Cr-doped m-Hf0.5Zr0.5O2 (P21/c), 6.25 cat% Cr, with 1.56% compensating O vacancies, no applied stress, one SQS realization with cell contents Hf15Zr15Cr2O63 by r2SCAN+rVV10 → mean q_B(Cr) 1.87 e, mean q_B(Hf) 2.72 e, mean q_B(Zr) 2.68 e, mean q_B(O) -1.34 e